First-principles data

* SnSeTe (P63mc), at 0.5 GPa: PBE+D3(BJ) cell parameter a 3.959 Å, unit-cell parameter c 11.91 Å, mass per unit volume 6.686 g/cc, mean nearest-neighbour (NN) spacing 2.915 Å, shortest Se nearest-neighbour distance 2.870 Å, longest center-to-vertex distance in the Se coordination polyhedron 3.219 Å